Computed values

Sc5Ga2Si (Fmmm), neutral Sc-on-Ga antisite, 32-atom cell, from the pure elements
functional: DFT-PBEsol
remark: doubtful: it relaxed to a cell whose proportions differ from the given one's by over 8%
E_form: 2.75 eV

SrTcO3 (C2/m), (100) surface, 12.2 Å film
functional: HISS
calculated minimum direct band gap: 2.165 eV

(010) Zn3Cu2Au4 surface (No. 12), t_film = 7.6 Å
functional: HISS
remark: doubtful: it includes the strain energy of another functional's geometry
surface energy per unit area: 1.22 J/m2

(001) RhU2C2 surface (No. 139), t_film = 12.3 Å
functional: DFT-PBEsol
work function: 3.14 eV

CuRh2W (No. 139)
functional: DFT-HSE06
remark: doubtful: it includes the strain energy of another functional's geometry
E_form: -0.21 eV atom⁻¹

Sn4AgRh2 (No. 166), Fe_Rh, substituted fraction x = 1/8
functional: DFT-r2SCAN
average DOS within approximately ±0.4 eV of the Fermi level: 0.404 states/eV per atom
spin polarisation of the electronic states near the Fermi level: -3.96 %
largest local spin magnetic moment μ_spin: 2.473 μB

Rh3Co7 (P-6m2), Ru substituting for Co (site 2 of 4), 14.3% Ru
functional: PBEsol+DMFT
largest long-lived d-shell local moment in the paramagnetic state: 0.931 μB
instantaneous d-shell moment (maximum over sites): 1.695 μB

NbTaIn2O8 (No. 3)
functional: GW (G₀W₀@HSE06)
calculated electronic band gap: 5.46 eV